Task: estimate the r2SCAN+rVV10 result for Cs3LaCe2Te6 [C2/m].
Answer: 4f orbital population per Ce atom (occupied states) 1.2, centroid of the occupied Ce 4f PDOS (E_VBM = 0) -0.15 eV, 5s orbital population per Te atom (occupied states) 1.7, centroid of the occupied Te 5s PDOS (E_VBM = 0) -10.49 eV, 5p orbital population per Te atom (occupied states) 4.8 and centroid of the occupied Te 5p PDOS (E_VBM = 0) -1.95 eV

Task: estimate the DFT (r2SCAN) result for Pt4SnSi [R-3m].
Answer: imaginary part of the interband dielectric function at 3 eV 14 and imaginary part of the interband dielectric function at 5 eV 8.3

Task: estimate the DFT (r2SCAN) result for DyPdIn [P-62m].
Answer: R at λ = 450 nm 50 %, R at λ = 550 nm 47 %, R at λ = 633 nm 49 % and R at λ = 650 nm 50 %

Task: estimate the DFT (r2SCAN) result for Sc5Cu2Ga5 [C2/m].
Answer: 3d orbital population per Sc atom (occupied states) 1.8, occupied Sc 3d band center relative to the Fermi level -1.63 eV, 3d orbital population per Cu atom (occupied states) 9.7, occupied Cu 3d band center relative to the Fermi level -3.47 eV, 4s orbital population per Ga atom (occupied states) 1.2 and occupied Ga 4s band center relative to the Fermi level -6.59 eV

Task: estimate the DFT (r2SCAN) result for In2Rh3O8 [C2/m].
Answer: volume scaling exponent of the magnetic moment 0.13 and bulk modulus 170 GPa

Q: What does r2SCAN+rVV10 give for Cs3KTh2Te6 [C2/m]?
A: The Th–Te nearest-neighbor distance is 2.97 Å, the K–Te nearest-neighbor distance is 3.44 Å and the Cs–Te nearest-neighbor distance is 3.68 Å.

Q: What does DFT (r2SCAN) give for La3MgGa2 [P-3m1]?
A: The average Bader charge of La is 1.06 e, the average Bader charge of Mg is 0.04 e and the average Bader charge of Ga is -1.61 e.

Q: What does DFT (r2SCAN) give for Ba2MgAu [Amm2]?
A: The average Bader volume per Ba atom is 36.9 Å3, the average Bader volume per Mg atom is 29.6 Å3 and the average Bader volume per Au atom is 50.8 Å3.

Task: estimate the r2SCAN+U result for FeZr3F15 [R-3c].
Answer: Fe atomic magnetic moment μ(Fe) 4.14 μB

Q: What does DFT (r2SCAN) give for TaCo2B3 [Pnma]?
A: The total spin magnetic moment with spin-orbit coupling is 1.71 μB per formula unit.

Q: What does DFT (r2SCAN) give for Pd8BiSe2 [P-1]?
A: The resistivity–mean free path product along the worst axis is 24.2 ×10⁻¹⁶ Ω m².

Task: estimate the DFT (r2SCAN) result for RhP2 [Pnnm].
Answer: volume per atom 15 A^3/atom

Q: What does DFT (r2SCAN) give for CaYSc2S4 [P2/m]?
A: The enthalpy of formation is -2.2 eV atom⁻¹.

Task: estimate the DFT (r2SCAN) result for Ti4BiN [Cmcm].
Answer: DOS at EF with SOC 0.39 per eV per atom

Task: estimate the DFT (r2SCAN) result for Ba5V2O4S8 [Cmce].
Answer: enthalpy of formation -2.2 eV atom⁻¹

Task: estimate the r2SCAN+U+rVV10 result for FeV16O41 [Pmm2].
Answer: volume per atom 12 A^3/atom